crystal & case & theory & remark & defect level (+1/0) above E$_V$ of 4H-SiC [eV] & defect level (0/-1) above E$_V$ of 4H-SiC [eV] \\
\hline
a Si vacancy with added 3 H near the interface of nitrided SiO2 on 4H-SiC(11-20) & 2.2 Å into the 4H-SiC from interface 1 & hybrid DFT (HSE06) & one site in one model; this method missed its lab check & 0.54 & 1.60 \\